Computed values

Ti5ScN3 (Imma, No. 74) | r2SCAN meta-GGA | magnetic moment: 0.00 μB per atom
eta-carbide-type Cu2Ti4O | r2SCAN meta-GGA (remark: the magnetic order is undecided) | magnetic moment: 0.32 μB per atom
Nb6Ta3Zr6NaN12S6 (P-62m, No. 189) | r2SCAN meta-GGA | magnetic moment: 0.00 μB per atom
SrLaPd2As2O2 (P4mm) | r2SCAN meta-GGA | magnetic moment: 0.00 μB per atom
Mo3TiNa2N6 (P63/mcm, No. 193) | r2SCAN meta-GGA | magnetic moment: 0.00 μB per atom
Hf3Sn2B4 (P-6m2) | DFT (PBEsol) | magnetic moment: 0.00 μB per atom
MgReCN (P63mc) | r²SCAN+rVV10 | magnetic moment: 0.00 μB per atom
NbZr3Hf2Sc2N8 (Cmmm, No. 65) | DFT-LDA | magnetic moment: 0.00 μB per atom
Al2CeLaO6 (R32, No. 155) | r²SCAN+U (remark: the magnetic order is undecided) | magnetic moment: 0.10 μB per atom
Cu4As7TeO24 (Pmm2, No. 25) | r2SCAN meta-GGA (remark: the magnetic order is undecided) | magnetic moment: 0.10 μB per atom
HgAgBa4GeSb (P4/mmm, No. 123) | r2SCAN meta-GGA | magnetic moment: 0.00 μB per atom
LiSrCaMg2ScN4 (P21/m) | r2SCAN meta-GGA | magnetic moment: 0.00 μB per atom
As23Te2S24Br23 (P1) | HSE06+D3 | magnetic moment: 0.00 μB per atom
SrNa6Br8 (Fm-3m, No. 225) | r²SCAN+rVV10 | magnetic moment: 0.00 μB per atom
Pt2MnO6 (Pnnm, No. 58) | r²SCAN+U | magnetic moment: 0.33 μB per atom
Ga6Rh6La4Na (Im-3m, No. 229) | r2SCAN meta-GGA | magnetic moment: 0.00 μB per atom
Co5Ge (C2/m, No. 12) | r2SCAN meta-GGA | magnetic moment: 1.38 μB per atom
Ag2Cs3H4Br4F5 (P-42m, No. 111) | r²SCAN+rVV10 | magnetic moment: 0.00 μB per atom
Nb13TlO33 (Pmmm, No. 47) | r2SCAN meta-GGA | magnetic moment: 0.00 μB per atom
La4CuGaAs2F2 (P-6m2) | r2SCAN meta-GGA | magnetic moment: 0.00 μB per atom
copper zinc silicon selenide (Cu2ZnSiSe4) (Pmn21, No. 31) | r2SCAN meta-GGA | magnetic moment: 0.00 μB per atom
Sr12Ge3SiO8 (P42/nmc, No. 137) | r2SCAN meta-GGA | magnetic moment: 0.00 μB per atom
ScSbSe3 (P21/c, No. 14) | r²SCAN+rVV10 | magnetic moment: 0.00 μB per atom
BeSiAs2 (P-4m2, No. 115) | r2SCAN meta-GGA | magnetic moment: 0.00 μB per atom
Si2As2H7 (P21/c, No. 14) | r2SCAN meta-GGA | magnetic moment: 0.00 μB per atom
SnBeAg2S4 (I-4, No. 82) | r2SCAN meta-GGA | magnetic moment: 0.00 μB per atom
Be2MnN2 (P-3m1) | r2SCAN meta-GGA | magnetic moment: 0.00 μB per atom
AuPt4Pd (C2/m, No. 12) | r2SCAN meta-GGA (remark: the magnetic order is undecided) | magnetic moment: 0.16 μB per atom
Al2Cu2Se3S (C2, No. 5) | HSE06 hybrid DFT | magnetic moment: 0.00 μB per atom
Ti15PtO32 (P-4m2, No. 115) | r2SCAN meta-GGA | magnetic moment: 0.00 μB per atom
Zr2ScN3 (P-3m1, No. 164) | r2SCAN meta-GGA | magnetic moment: 0.00 μB per atom
Pt7Li9NaAs4 (P-6, No. 174) | r²SCAN+rVV10 | magnetic moment: 0.00 μB per atom